Calculated properties

Task: estimate the r2SCAN result for monoclinic NaSr6O6(O2) in P2_1/m.
Answer: net moment 0.0 μB/atom

Task: estimate the HSE06 result for CsAlSb4 in Pnma.
Answer: net moment 0.0 μB/atom

Task: estimate the r2SCAN result for rhombohedral Sr3Sc4O9 in R3.
Answer: net moment 0.0 μB/atom

Q: What does r2SCAN give for rhombohedral Rb3La2AuS4 in R-3m?
A: The net moment is 0.0 μB/atom.

Task: estimate the r2SCAN+U+rVV10 result for monoclinic VSbO5 in P2_1/c.
Answer: net moment 0.0 μB/atom

Task: estimate the r2SCAN result for orthorhombic LiGaSe2 (lithium gallium diselenide) in Pna2_1.
Answer: net moment 0.0 μB/atom

Task: estimate the r2SCAN result for orthorhombic Ni6RuPt5 in Pmmm.
Answer: net moment 0.8 μB/atom

Task: estimate the r2SCAN+rVV10 result for hexagonal Zr2Al3C3Bi2 in P6_3/mmc.
Answer: net moment 0.0 μB/atom

Task: estimate the HSE06+D3 result for AsP3S6 in P21/m.
Answer: net moment 0.0 μB/atom

Q: What does rev-vdW-DF2 give for trigonal VS2 (vanadium(IV) sulfide) in P-3m1?
A: The net moment is 0.0 μB/atom.

Q: What does r2SCAN give for Ti2Al5Si in P-4m2?
A: The net moment is 0.0 μB/atom.

Task: estimate the r2SCAN result for TaNi4Zn in F-43m.
Answer: net moment 0.0 μB/atom

Q: What does r2SCAN give for hexagonal Sc3PbB5 in P-6m2?
A: The net moment is 0.0 μB/atom.

Q: What does r2SCAN+rVV10 give for SrCa3O2(O2)2 in P4/nmm?
A: The net moment is 0.0 μB/atom.

Task: estimate the r2SCAN+rVV10 result for monoclinic Ba4Zr3TiS12 in P2_1/c.
Answer: net moment 0.0 μB/atom

Q: What does r2SCAN+U give for triclinic Ni8Nb15MoO48 in P1 (remark: the magnetic order is undecided)?
A: The net moment is 0.1 μB/atom.